Simulation summary

KAl(NH$_2$)$_4$ in No. 20 by DFT (r2SCAN) → theoretical least direct gap 3.68 eV
KCaAsI$_6$ in No. 149 by r2SCAN + SOC → valence spin splitting 140 meV, conduction spin splitting 81 meV
actinium protactinium sulfide (AcPaS$_4$) in No. 123 by r2SCAN+rVV10 → mean Bader basin volume (Ac) 23.1 Å³, mean Bader basin volume (Pa) 18.9 Å³, mean Bader basin volume (S) 26.9 Å³
intermetallic Ta$_6$Nb$_5$W in No. 71 by DFT (r2SCAN) → colour CIELAB (L*) 74, colour CIELAB (a*) 3, colour CIELAB (b*) -3, colour CIELAB (C*) 4
intermetallic MgCu$_2$Au in No. 59 by DFT (r2SCAN) → colour CIELAB (L*) 90, colour CIELAB (a*) -1, colour CIELAB (b*) 12, colour CIELAB (C*) 12
intermetallic BaY$_2$Mg$_9$ in No. 166 by DFT (r2SCAN) → formation energy -0.1 eV per atom
Ni3AuAl2 in P4/mmm by DFT (r2SCAN) (remark: metallic, and in good metals electrons carry most of the heat) → bulk over shear modulus 3.03, longitudinal sound speed 5.22 km/s, transverse sound speed 2.50 km/s, mean sound speed 2.81 km/s, Debye temperature 361 K, minimum lattice thermal conductivity 1.1 W/(m K)
intermetallic Mg$_2$Pd$_3$Cu$_2$ in No. 12 by DFT (r2SCAN) → absorption of a small sphere in water (400 to 700 nm) 25 μm²/μm³, absorption of a small sphere in water (700 to 1350 nm) 5.2 μm²/μm³